Simulation summary

α-cristobalite SiO2(101) with 4.9 single silanols per nm², band of the Si-O stretch of OH bonded to Si (mixed with the bend of OH bonded to Si; motion of the slab's own bonds; 8 modes per cell) at the reacting site after the step O-MoOCl3* + H2O → O-MoOCl2(OH)* + HCl (earlier: MoOCl4 binds at O-H and loses Cl as HCl), 1.6 nm² cell / DFT-PBEsol (remark: not checked against measurements; the product may have lower forms; rough, from few k-points) / IR band intensity per simulation cell (sum over both field directions parallel to the surface): 1500 km/mol